Computed values

| Crystal | Symmetry | Functional | Remark | Top optical phonon [cm⁻¹] |
|---|---|---|---|---|
| Sc3Bi2Se | Immm | DFT (r2SCAN) | without LO-TO splitting | 221 |